hexagonal tantalum(III) nitride (P-6m2), bromine trapped by the tantalum vacancy / PBEsol on rescaled r²SCAN geometries (remark: not checked against measurements; the small cell strains the interstitial, raising its energy) / log₁₀(N_vac/N_host) for a trapped Br fraction of 0.5 at T = 100 °C -104.6 / log₁₀(N_vac/N_host) for a trapped Br fraction of 0.5 at T = 400 °C -58.2 / log₁₀(N_vac/N_host) for a trapped Br fraction of 0.5 at T = 800 °C -36.6
clean Si(001)-(2×1), neutral S atom on Si's site, 2.36 nm² cell / HSE06-D3(BJ)//r²SCAN+rVV10 (remark: r2SCAN+rVV10 missed its lab check; its electronic state is in doubt; the dopant has lost some of that site's bonds; the reference's carrier lies at the surface, so it depends on that one's depth) / energy of the atom in the sixth layer relative to the ninth layer -0.24 eV
interstitial hydrogen in amorphous indium gallium zinc oxide (In:Ga:Zn = 1:2:1), 171-atom sample no. 6 / r²SCAN + transition-state theory (remark: a learned potential made the glass; the activation energy is too high, to judge by measurements) / common logarithm of the defect's effective diffusion coefficient in cm² s⁻¹, 200 °C, E_F = E_C, trapping at charge -1 included -11.3
pristine (-111) facet of m-ZrO2, S atom (in CH3S; bonded to C, and to 2 Zr of the surface; accepting an H bond from O) of reacted MeSH (split into CH3S (on Zr) and H (on O)), coverage 0.75 per nm² / r²SCAN+rVV10 (remark: other products may be lower) / d(S–C) 1.82 Å / min. S-Zr bond length (to surface) 2.63 Å / S-Zr bond length to surface (max) 3.06 Å / hydrogen-bond distance to the H of the donor O–H group 2.44 Å / height above the topmost non-hydrogen atom of the adsorbate-free surface 0.9 Å
SiCl_ads + H_ads -> HCl_ads + Si_ads on CoSi2(110) (mixed Co/Si-terminated) / harmonic transition-state theory on r²SCAN+rVV10//rev-vdW-DF2 (remark: the same calculation in rev-vdW-DF2 missed its lab check on barriers) / log10 of the forward reaction rate per site in s⁻¹ at unit coverages and 200 °C -9.0 / log10 of the forward reaction rate per site in s⁻¹ at unit coverages and 300 °C -5.1 / log10 of the forward reaction rate per site in s⁻¹ at unit coverages and 400 °C -2.3 / log10 k_b (s⁻¹ per site, unit coverages) at 300 °C 9.5
a-In–Ga–Zn–O with cation ratio In:Ga:Zn = 10:1:1, In atom (bonded to 5 O at 2.04 to 2.19 Å), defect-free, quenched sample 7 / LAK on r²SCAN geometries (remark: such values missed their lab check, which had only other elements; a learned potential made the glass) / ¹¹⁵In NQCC (C_Q) 275 MHz
α-cristobalite SiO2(101) surface with 4.9 single silanol groups per nm², band of the O-H stretch of hydrogen-bonded OH bonded to Ta (one mode per cell) at the reacting site after the step Ta-O-H* + HfCl4 → Ta-O-HfCl3* + HCl (earlier: TaCl5 binds at O-H and loses Cl as HCl, then H2O replaces the grafted group's Cl with OH, releasing HCl (four times)), 1.6 nm² cell / r²SCAN+rVV10 (remark: not checked against measurements; the product may have lower forms) / I_IR per cell (E ⊥ surface) 110 km/mol
diffusion of the pair of substitutional C and a vacancy on Si sites along the (112)[1-10] symmetric tilt grain boundary in C11b WSi2 / r²SCAN (remark: not checked against measurements) / energy change on moving the defect from bulk WSi2 to the boundary (negative if energetically favourable) -3.46 eV
non-crystalline Ga-Zn oxide of metal composition Ga:Zn = 1:2, Ga atom (neighbours O at 1.83, 1.84 and 1.87 Å; H at 1.62 Å; nearest metal Zn at 2.78 Å; 1.62 Å from the defect) at an O vacancy with one H 2.1 Å away (charge +1; as H on metal; the missing O was bonded to 3 Ga; the metals nearest to the vacant site are Ga at 1.9 Å, Ga at 2.2 Å, Ga at 2.4 Å, Zn at 2.6 Å and Zn at 2.7 Å) / r²SCAN (remark: not checked against measurements; a learned potential made the glass; without the cell's charged background, about 0.2 eV higher per unit of positive charge; with the core hole its sign may differ) / initial-state Ga 1s core-level shift (CLS) from the mean Ga binding energy in the defect-free film 0.30 eV / Ga 1s binding energy shift in the initial-state approximation, relative to the same atom without the defect -0.05 eV
hydroxylated monoclinic HfO2(-111), with 2.3 terminal OH and 2.3 bridging OH per nm², band of the Mo-C stretch of C bonded to Mo and O (mixed with the skeletal bend at C bonded to Mo and O; the lower in wavenumber of 2 such; one mode per cell) at the reacting site after the step Mo(CO)6 → Mo(CO)5* + CO, 1.3 nm² cell / r²SCAN+rVV10 (remark: not checked against measurements; the product may have lower forms) / I_IR per cell (E ⊥ surface) 0.4 km/mol
Ge-doped MgZnO2 (Pmc2₁), 6.25% Ge_Zn, 1.3×10²¹ cm⁻³, ordered alloy, periodic array of neutral dopants, at the undoped r2SCAN lattice, site symmetry m / r²SCAN (remark: not checked against measurements; another form is close in energy, and other methods may prefer it) / Δa/a₀ on relaxing the cell -0.041 % / relaxed-cell strain along b -0.028 % / relative c-axis expansion expected on cell optimization 0.737 % / linear lattice dilation per unit dopant density 1.68 Å³ / calculated energy gap change attributable purely to doping-induced lattice strain -0.031 eV
atomic H adsorbed on Co/Si-terminated CoSi(100) precovered with 1.3 iPr-amd per nm², 1.56 nm² cell, iPr-amd: N,N'-diisopropylacetamidinate / rev-vdW-DF2 (remark: this method missed its lab check on clean surfaces; the clean surface's cell may differ in width) / adsorption energy difference from the bare surface (positive if weaker) -0.02 eV
HfSiO4 (I41/amd), P on Si's site next to Ti on Hf's site, charge -1, spin 1, about Cs symmetry, nucleus: P with 4 O at 1.51 to 1.56 Å, part of the defect, 3.17 Å from the atom with the most spin / r²SCAN on HSE06 geometries / atomic spin population (Voronoi partitioning) 0.004 electrons
bare TiO2(110) in the rutile structure, ordered monolayer of the thiol C12H10S (R-SH → RS* + H*, R = biphenyl-4-yl, H* on a surface anion) / r²SCAN+rVV10 on rev-vdW-DF2 geometries (remark: not checked against measurements; sensitive to the slab's thickness; a small difference, which magnifies errors; at one density or more, not every molecule is bonded to the surface; at one density or more, protons moved, so the layer isn't quite the equation's product) / differential reaction energy per molecule from 3.49 to 5.23 molecules/nm² (negative = favorable) -0.6 eV
aqueous-phase Si–H bond scission in SiH3-H by water (aided by H3PO4), 3 further explicit waters, etchant at 1 mol/L, direct path with no adduct / PBE0-D3(BJ)/SMD//B3LYP-D4 (remark: this method missed its lab check) / effective activation Gibbs energy at 25 °C (maximum rise above the lowest preceding minimum, reactants included) 116.7 kJ mol⁻¹ / log10 of the reaction rate per bond in 1/s from the Eyring equation at 25 °C with 1 M etchant -7.7
reaction MoO2(acac)2* → MoO(acac)2* + O* on Mo(110) precovered with 9.1 O per nm², 1.75 nm² cell, acac: acetylacetonate / optB88-vdW//rev-vdW-DF2 (remark: the same calculation in rev-vdW-DF2 missed its lab check on clean surfaces' barriers; the saddle is mainly another motion than the bond's breaking) / E_a from the adsorbed reactant 0.41 eV / transition-state level on the energy profile, with the gas-phase reactant as zero -4.64 eV
a parallel bilayer of CdCl2 on HfSe2 sliding from AbC AbC to AbC BcA stacking, sites lettered from the bottom, anions in capitals, strained to a common lattice / rev-vdW-DF2 (remark: not checked against measurements) / lattice constant 3.766 Å / change in the vacuum-to-vacuum electric potential difference, top minus bottom -37.1 mV / switchable 2D polarisation (half the magnitude of the change in vertical dipole per unit area) 0.164 pC/m
wurtzite aluminium nitride, B atom occupying an Al lattice site adjacent to the H interstitial, net spin 1 μB at charge 0 and 0 μB at charge -1, in a metastable form at charge -1 / HSE (remark: one charge is never the lowest (negative U); such energies were too low in their lab check) / optical ionization energy (vertical) for electron detrapping from charge -1 2.06 eV / vertical optical emission energy, defect to valence band, charge -1 before capture 3.53 eV
the aqueous oxidation of the Ge-H bond of Ge(SiH3)3-H (a cluster model of SiGe) by peracetic acid with HF, 3 further explicit waters, etchant at 1 mol/L, its parts already together, one-step oxidation / ωB97M-V/C-PCM//B3LYP-D4 (remark: this method missed its lab check; probably too high, as this functional overestimates saddles with a long O-O bond) / Gibbs energy of activation Δ‡G at 25 °C referenced to the separated reactants (Ge–O and H–O bond making, Ge–H and O–O bond breaking) 137.4 kJ mol⁻¹
TiN(111) with a full layer of F in place of the next N layer, with adsorbed O3, coverage 1.08 per nm², intact / vdW-DF2 (remark: an idealized termination; at best metastable, as a reacted form is lower in r2SCAN+rVV10; a bond of the surface opens) / shortest O_ads–Ti_surf bond distance 2.07 Å
orthorhombic nickel monosilicide (Pnma), self-supporting film (orientation (010), thickness 3 nm), 18 atomic layers, with 3.5 H atoms/nm² adsorbed in an ordered layer on the top face, 300 K, current along [100], by projection on atomic spheres / r²SCAN / G_layer/G_total (ballistic, layer 6 from the top, Ni/Si) 5.6 % / G_layer/G_total (ballistic, layer 7 from the top, Ni/Si) 5.6 % / G_layer/G_total (ballistic, layer 8 from the top, Ni/Si) 5.5 % / G_layer/G_total (ballistic, layer 9 from the top, Ni/Si) 5.4 % / G_layer/G_total (ballistic, layer 10 from the top, Ni/Si) 5.4 % / G_layer/G_total (ballistic, layer 11 from the top, Ni/Si) 5.6 %
clean Pd(111), Ru atom (bonded to 4 O) of intact adsorbed RuO4, coverage 0.95 per nm² / RPBE ΔSCF on r²SCAN+rVV10 geometries (remark: its lab check passed, but had no case like this; its calibration, in a metal, may not carry over; less sure for a transition metal in a compound) / Ru 3d5/2 binding energy (referenced to the Fermi level, calibrated to one measured line) 282.80 eV
Al(CH3)2 adsorbed on the Al/Ni-terminated (110) surface of NiAl precovered with 1.2 iPr-amd per nm², 1.64 nm² cell, iPr-amd: N,N'-diisopropylacetamidinate / RPBE//rev-vdW-DF2 (remark: the same calculation in rev-vdW-DF2 missed its lab check on clean surfaces) / reaction energy of formation from solid aluminum, gaseous CH4 and gaseous H2 1.26 eV
Ru-decorated Σ5 (310)[001] symmetric tilt grain boundary in bcc W, 1.26 solute atoms per nm² / r²SCAN (remark: this method missed its lab check) / strongest-binding-site segregation energy, relative to the most stable site in bulk W (negative if bound) -1.04 eV